Calculated properties

According to rev-vdW-DF2, the surface reaction MoO$_{2}$I$_{2}$_ads → MoO$_{2}$I_ads + I_ads on Mo(110) with 8.9 × 10¹⁴ cm⁻² of preadsorbed C (1.12 nm² cell) (remark: this method missed its lab check on clean surfaces' barriers; the surface itself rearranges; the layer rearranges into a higher form than its reference, and a lower one may exist; the layer has a lower arrangement that the search missed; may include a further rebuilding of the surface) has an activation barrier for the back reaction starting from separately adsorbed products of 0.55 eV. At the RPBE//rev-vdW-DF2 level, Si$_{3}$H$_{8}$* → SiH$_{3}$SiH$_{2}$SiH$_{2}$* + H* on Cl-precovered Co/Si-terminated CoSi(100) (8.5 Cl/nm²) (1.17 nm² cell) (remark: the surface itself rearranges; the layer rearranges into a higher form than its reference, and a lower one may exist) shows an activation barrier for the back reaction starting from separately adsorbed products of 0.27 eV and a transition-state energy relative to the gas-phase reactant of 2.08 eV. According to r²SCAN+rVV10//rev-vdW-DF2, the reaction Si3H8* + Cl* → SiH3SiH2SiH2* + HCl* on Si-terminated NbSi2(10-12) precovered with 9.1 Cl per nm² (1.53 nm² cell) (remark: the same calculation in rev-vdW-DF2 missed its lab check on clean surfaces' barriers; the surface itself rearranges; the layer rearranges into a lower form than its reference; the layer rearranges into a higher form than its reference, and a lower one may exist; the layer has a lower arrangement that the search missed; the barrier may be too high, as the path starts above the reactants' lowest state; the search may have missed a lower arrangement of the layer; may include a further rebuilding of the surface) has an activation barrier for the back reaction starting from separately adsorbed products of 2.13 eV. At the RPBE//rev-vdW-DF2 level, the reaction SiH2Cl2* → SiHCl2* + H* on Si-terminated Mo3Si(110) precovered with 8.9 Si per nm² (1.35 nm² cell) shows an activation barrier for the back reaction starting from separately adsorbed products of 1.49 eV and a transition-state energy relative to the gas-phase reactant of 0.83 eV. At the RPBE//rev-vdW-DF2 level, cleavage of SiH$_{3}$Cl* into SiH$_{2}$Cl* + H* on a tetragonal MoSi$_{2}$(112) slab terminated by Si and pre-covered by 2.4 (CH$_{3}$)$_{3}$CN per nm² (1.65 nm² cell) shows an activation barrier for the back reaction starting from separately adsorbed products of 1.46 eV and a transition-state energy relative to the gas-phase reactant of 1.28 eV. According to optB88-vdW//rev-vdW-DF2, the reaction SiH3Cl* → SiH2Cl* + H* on Si-terminated TaSi2(10-12) precovered with 3.9 N(CH3)2 per nm² (1.53 nm² cell) (remark: the same calculation in rev-vdW-DF2 missed its lab check on clean surfaces' barriers; the surface itself rearranges; the layer rearranges into a higher form than its reference, and a lower one may exist; the saddle has no imaginary mode on a rigid slab) has an activation barrier for the back reaction starting from separately adsorbed products of 0.64 eV. At the rev-vdW-DF2 level, the elementary step SiH$_{2}$I$_{2}$(ads) → SiH$_{2}$I(ads) + I(ads) on CO-precovered (5.7 nm⁻²) δ-Ni$_{2}$Si(100) with Ni termination, indexed in the b < a < c setting (1.05 nm² cell) (remark: this method missed its lab check on clean surfaces' barriers; the layer rearranges into a higher form than its reference, and a lower one may exist) shows an activation barrier for the back reaction starting from separately adsorbed products of 1.18 eV, a transition-state energy relative to the gas-phase reactant of -1.14 eV and a change in apparent activation energy relative to the clean surface, both measured from the gas phase of 1.19 eV. According to r²SCAN+rVV10//rev-vdW-DF2, the reaction AlH(CH$_{3}$)$_{2}$* → AlH(CH$_{3}$)* + CH$_{3}$* on Al-terminated Al$_{3}$Ti(110) precovered with 3.6 CH$_{3}$CH(CH$_{3}$)O per nm² (1.4 nm² cell) (remark: the same calculation in rev-vdW-DF2 missed its lab check on clean surfaces' barriers; the layer rearranges into a higher form than its reference, and a lower one may exist; only an estimate, as no saddle converged) has an activation barrier for the back reaction starting from separately adsorbed products of 0.69 eV and a transition-state energy relative to the gas-phase reactant of -1.17 eV.